{"formula": "ordered Si0.5Ge0.5", "sg": "#15", "case": "(001)-oriented surface, 7.2 Å film, hydrogen-capped", "xc": "r2SCAN+rVV10", "remark": "doubtful: it includes the strain energy of another functional's geometry", "surface energy relative to the bulk and H2 molecules [J/m²]": 0.297}
{"formula": "Ge", "sg": "Ia-3", "case": "(110) surface, 10.0 Å film, hydrogen-capped", "xc": "SevenNet-0 (machine-learned potential)", "surface energy relative to the bulk and H2 molecules [J/m²]": 0.106}
{"formula": "4H diamond (C)", "case": "(0001)-oriented surface, 8.3 Å film, hydrogen-capped", "xc": "PW91", "surface energy relative to the bulk and H2 molecules [J/m²]": -1.058}
{"formula": "Si", "case": "(001)-oriented surface, 4.1 Å film, hydrogen-capped", "xc": "PET-OMAD-S (machine-learned potential)", "surface energy relative to the bulk and H2 molecules [J/m²]": 0.409}
{"formula": "zinc blende Sn0.5Ge0.5", "case": "(110)-oriented surface, 4.3 Å film, hydrogen-capped", "xc": "PET-OMAD-S (machine-learned potential)", "surface energy relative to the bulk and H2 molecules [J/m²]": 0.402}
{"formula": "4H-SiC", "sg": "#186", "case": "(10-10)-oriented surface, 8.0 Å film, hydrogen-capped", "xc": "MS2", "remark": "doubtful: it includes the strain energy of another functional's geometry", "surface energy relative to the bulk and H2 molecules [J/m²]": -0.136}
{"formula": "ordered Ge0.25Si0.75", "sg": "#156", "case": "(11-20)-oriented surface, 7.8 Å film, hydrogen-capped", "xc": "DFT (PBEsol)", "remark": "doubtful: it includes the strain energy of another functional's geometry", "surface energy relative to the bulk and H2 molecules [J/m²]": 0.218}
{"formula": "Ge3Si", "sg": "R3m", "case": "(11-20) surface, 7.9 Å film, hydrogen-capped", "xc": "DFT (LDA)", "remark": "doubtful: it includes the strain energy of another functional's geometry", "surface energy relative to the bulk and H2 molecules [J/m²]": 0.234}
{"formula": "ordered Si0.5Ge0.25Sn0.25", "sg": "#156", "case": "(11-20)-oriented surface, 4.1 Å film, hydrogen-capped", "xc": "DFT (PBE)", "surface energy relative to the bulk and H2 molecules [J/m²]": 0.204}